Computed values

Task: estimate the MACE-MPA-0 (machine-learned potential) result for a strontium atom occupying a thorium lattice site (8-fold site) in hexagonal Th₅Bi₃ (P6₃/mcm) (substituted fraction x = 1/20).
Answer: ΔE_sub 0.47 eV

Q: What does LDA give for a titanium atom occupying a hafnium lattice site (site 2 of 2) in trigonal Hf₂ZrSe₃Te₃ (P3m1) (substituted fraction x = 1/8) (remark: doubtful: it includes the strain energy of another functional's geometry)?
A: The ΔE_sub is 0.49 eV.